4H-SiC, O substitutional on C, 4H polytype, hexagonal (h) C site, charge +1, 1 unpaired electron, no free-carrier scattering, 1e20 defects/cm³, averaged over directions by HSE06 (partly with r²SCAN force constants) + T-matrix and Boltzmann transport (remark: the same calculation in r2SCAN missed its lab check on dopants that give free carriers; leaves out scattering by the defect's spin or reorientation; from a small supercell, whose images affect the defect strongly) → κ_lat at 300 K with the defects modeled as pure mass disorder 467 W/m-K
ZnInGaO₄ (R3m), F at an interstitial site, ordered model, charge -1, no free-carrier scattering, 1e20 defects/cm³ by HSE06 (partly with r²SCAN force constants) + T-matrix and Boltzmann transport (remark: the same calculation in r2SCAN missed its lab check on dopants that give free carriers; the defect's scattering is probably a little low; the real, disordered material conducts heat much less well) → κ_lat perpendicular to c at 300 K 23.1 W/m-K, c-axis lattice thermal conductivity κL at 300 K 17.4 W/m-K